Computed values

| crystal | space group | case | functional | superconducting transition temperature at a doping of 0.05 electrons per atom [K] | anisotropic Tc at a doping of 0.05 electrons per atom [K] | electron-phonon coupling constant λ at a doping of 0.05 electrons per atom | ω_log at an electron doping of 0.05 e/atom [meV] |
|---|---|---|---|---|---|---|---|
| rhombohedral Al4C3 | R-3m | carriers: electrons, per-atom: 0.05 | GGA-PBEsol | 0.6 | 0.6 | 0.35 | 37.6 |